First-principles data

SevenNet-0 (machine-learned potential) run on Mg2Cd3S4Se in R3m finished: isotropic shear modulus μ (Hill approximation) = 13.60 GPa, E_VRH = 37.38 GPa, C11 = 71.15 GPa, C12 = 42.74 GPa, C13 = 34.98 GPa, C33 = 80.71 GPa
GFN1-xTB (tight binding) run on 3R-tungsten(IV) sulfide (remark: doubtful: it relaxed to a cell whose proportions differ from the given one's by over 8%) finished: isotropic shear modulus μ (Hill approximation) = 38.57 GPa, E_VRH = 95.89 GPa, C11 = 207.3 GPa, C12 = 39.98 GPa, C13 = 15.36 GPa; vs observed: WS2 (P63/mmc): Young's modulus = 302.4 GPa (monolayer)
MACE-MPA-0 (machine-learned potential) run on ZnCuO2 in R3m finished: isotropic shear modulus μ (Hill approximation) = 22.78 GPa, E_VRH = 64.46 GPa, C11 = 182.4 GPa, C12 = 113.6 GPa, C13 = 92.13 GPa, C33 = 178.3 GPa
PET-OMat-S (machine-learned potential) run on NiPdPtMn in Pmmm finished: isotropic shear modulus μ (Hill approximation) = 73.78 GPa, E_VRH = 191.0 GPa, Poisson's ratio (Voigt–Reuss–Hill average) = 0.294, polycrystalline longitudinal sound velocity = 4.515 km/s, v_t (polycrystal) = 2.438 km/s, Debye temperature from elastic constants = 337.1 K
SevenNet-0 (machine-learned potential) run on Sc2LuYO6 in P-6m2 finished: isotropic shear modulus μ (Hill approximation) = 66.82 GPa, E_VRH = 175.2 GPa, C11 = 254.6 GPa, C12 = 134.6 GPa, C13 = 104.6 GPa, C33 = 208.7 GPa
PET-OMAD-S (machine-learned potential) run on antifluorite dimagnesium stannide in Fm-3m finished: isotropic shear modulus μ (Hill approximation) = 21.65 GPa, E_VRH = 55.63 GPa, C11 = 66.40 GPa, C12 = 31.42 GPa, C44 = 24.96 GPa, Poisson's ratio (Voigt–Reuss–Hill average) = 0.285; vs observed: shear modulus = 34.2 GPa (Voigt average from measured stiffnesses), C11 = 82.4 GPa (300 K), C12 = 20.8 GPa, C44 = 36.6 GPa (300 K)
SevenNet-l3i5 (machine-learned potential) run on PtRuO4 in Cmmm finished: isotropic shear modulus μ (Hill approximation) = 83.91 GPa, E_VRH = 226.0 GPa
rigid-ion Morse (force field) run on Mn2TiSnO6 in R3 finished: isotropic shear modulus μ (Hill approximation) = 92.38 GPa, E_VRH = 235.2 GPa, C11 = 305.1 GPa, C12 = 112.7 GPa, C13 = 113.2 GPa, C33 = 268.9 GPa
PET-MAD-S 1.6 (machine-learned potential) run on Zn3BeMg2Te6 in P3m1 finished: isotropic shear modulus μ (Hill approximation) = 20.25 GPa, E_VRH = 52.50 GPa, C11 = 73.51 GPa, C12 = 27.45 GPa, C13 = 24.53 GPa, C33 = 87.00 GPa
PET-OMat-S (machine-learned potential) run on Sn2NiPt in P-3m1 finished: isotropic shear modulus μ (Hill approximation) = 42.41 GPa, E_VRH = 113.4 GPa, C11 = 152.7 GPa, C12 = 102.7 GPa, C13 = 82.23 GPa, C33 = 207.9 GPa
SevenNet-0 (machine-learned potential) run on IrZrSr2O6 in P4/mmm finished: isotropic shear modulus μ (Hill approximation) = 61.98 GPa, E_VRH = 163.7 GPa, C11 = 263.6 GPa, C12 = 92.96 GPa, C13 = 90.42 GPa, C33 = 294.6 GPa
PBEsol run on AlIn5N6 in P3m1 finished: isotropic shear modulus μ (Hill approximation) = 57.85 GPa, E_VRH = 153.0 GPa, C11 = 222.5 GPa, C12 = 107.8 GPa, C13 = 94.03 GPa, C33 = 252.9 GPa
PET-OMat-S (machine-learned potential) run on In6N5P in Cm finished: isotropic shear modulus μ (Hill approximation) = 43.66 GPa, E_VRH = 114.8 GPa, Poisson's ratio (Voigt–Reuss–Hill average) = 0.315, empirically estimated Vickers hardness = 6.592 GPa, polycrystalline longitudinal sound velocity = 5.091 km/s, v_t (polycrystal) = 2.648 km/s
MACE-MPA-0 (machine-learned potential) run on niobium monophosphide (NbP) in Fm-3m finished: isotropic shear modulus μ (Hill approximation) = 77.17 GPa, E_VRH = 195.1 GPa, C11 = 374.0 GPa, C12 = 19.58 GPa, C44 = 40.81 GPa
rigid-ion Morse (force field) run on Co7MgO8 in P3m1 (remark: not the ground state) finished: isotropic shear modulus μ (Hill approximation) = 33.20 GPa, E_VRH = 91.01 GPa, C11 = 170.2 GPa, C12 = 108.2 GPa, C13 = 95.49 GPa, C33 = 131.9 GPa
rigid-ion Morse (force field) run on BaCaTi2O6 in P4mm (remark: doubtful: it relaxed to a cell whose proportions differ from the given one's by over 8%) finished: isotropic shear modulus μ (Hill approximation) = 90.98 GPa, E_VRH = 231.2 GPa, C11 = 247.6 GPa, C12 = 137.1 GPa, C13 = 125.3 GPa, C33 = 243.7 GPa